Calculated properties

formula & space group & functional & remark & E_f [eV per atom] \\
\hline
MoWSi4 & Cmmm, #65 & DFT-LDA & doubtful: it includes the strain energy of another functional's geometry & -0.50 \\